{"formula": "CaY2Al", "sg": "P4/mmm", "xc": "r2SCAN", "free-carrier plasma frequency [eV]": 2.99, "root-mean-square Fermi velocity [×10⁵ m/s]": 3.83, "λ × ρ_0 [×10⁻¹⁶ Ω m²]": 22.6, "lowest plasma frequency ω_p [eV]": 2.81, "maximum plasma energy ħω_p [eV]": 3.07, "best-axis ρλ [×10⁻¹⁶ Ω m²]": 22.4}
{"formula": "CsOH·2H2O", "sg": "Pca21", "xc": "r2SCAN", "bulk modulus [GPa]": 22}
{"formula": "cubic MgHfIrGa", "sg": "No. 216", "xc": "r2SCAN", "mean Bader charge on magnesium atoms [e]": 1.61, "mean Bader charge on hafnium atoms [e]": 1.53, "mean Bader charge on iridium atoms [e]": -2.44, "mean Bader charge on gallium atoms [e]": -0.70}
{"formula": "tetragonal CaAg2PuS4", "sg": "No. 119", "xc": "r2SCAN", "free-carrier plasma frequency [eV]": 1.39, "root-mean-square Fermi velocity [×10⁵ m/s]": 1.81, "λ × ρ_0 [×10⁻¹⁶ Ω m²]": 74.5, "lowest plasma frequency ω_p [eV]": 0.16, "maximum plasma energy ħω_p [eV]": 1.69, "best-axis ρλ [×10⁻¹⁶ Ω m²]": 50.8}
{"formula": "cubic NaCaAs", "sg": "No. 216", "xc": "r2SCAN+rVV10", "formation energy from the elements [eV atom⁻¹]": -1.04}
{"formula": "La6BiAs3P2", "sg": "C2/m", "xc": "r2SCAN+rVV10", "reflectivity for light of wavelength 450 nm [%]": 33, "reflectivity for light of wavelength 550 nm [%]": 31, "reflectivity for light of wavelength 633 nm [%]": 33, "reflectivity for light of wavelength 650 nm [%]": 34}
{"formula": "rhombohedral Mg4Ag", "sg": "No. 166", "xc": "r2SCAN", "imaginary part of the interband dielectric function at 3 eV": 2.4, "imaginary part of the interband dielectric function at 5 eV": 0.82}
{"formula": "rhombohedral CaGe(SO4)3", "sg": "No. 161", "xc": "r2SCAN", "magnitude of C_Q(Ge) [MHz]": 4.09, "highest ν_NQR(Ge) [MHz]": 0.682, "electric field gradient (EFG) V_zz at sulfur nuclei [×10²¹ V/m²]": -4.69, "quadrupole asymmetry parameter for sulfur": 0.28, "magnitude of C_Q(S) [MHz]": 7.87, "highest ν_NQR(S) [MHz]": 3.98}
{"formula": "orthorhombic SrMgZnAl2", "sg": "No. 44", "xc": "r2SCAN", "bulk modulus [GPa]": 51}
{"formula": "Ta4VSi3", "sg": "I4/mcm", "xc": "r2SCAN", "unscreened Drude plasma frequency ħω_p [eV]": 2.73, "minimum principal-axis bare plasma energy ħω_p,min [eV]": 2.66, "position of the lowest plasmon resonance [eV]": 20.97, "solar absorptance of an opaque sample [%]": 43, "visible transmittance T_vis at a film thickness of 10 nm [%]": 19, "hyperbolic spectral bandwidth Δ(ħω) [eV]": 0.00}
{"formula": "cubic CrMnFe2", "sg": "No. 216", "xc": "r2SCAN", "occupation n_3d per Cr atom": 5.0, "band center ε_3d − E_F of occupied Cr states [eV]": -3.02, "occupation n_3d per Mn atom": 5.7, "band center ε_3d − E_F of occupied Mn states [eV]": -2.65, "occupation n_3d per Fe atom": 6.8, "band center ε_3d − E_F of occupied Fe states [eV]": -2.55}
{"formula": "orthorhombic La6RuAg5", "sg": "No. 65", "xc": "r2SCAN", "volume [Å^3/atom]": 26.7}
{"formula": "monoclinic NaTmGe2O6", "sg": "No. 15", "xc": "r2SCAN", "ΔE(VB1–VB2) [eV]": 0.00}
{"formula": "monoclinic C2H4O6P2Sn2", "sg": "No. 14", "xc": "r2SCAN + SOC", "VB spin splitting [meV]": 0.00, "spin-splitting coefficient α_VB [eV Å]": 0.00, "SOC-induced conduction-band spin splitting [meV]": 0.00, "coefficient α of the linear-in-k spin splitting in the conduction band [eV Å]": 0.00}
{"formula": "trigonal PdHfF6", "sg": "No. 163", "xc": "r2SCAN", "Hf–F nearest-neighbor distance [Å]": 2.01, "Pd–F nearest-neighbor distance [Å]": 2.17}
{"formula": "tetragonal Cs3TeF8", "sg": "No. 121", "xc": "r2SCAN", "magnitude of the Te spin magnetic moment with spin-orbit coupling [μ_B]": 0.17}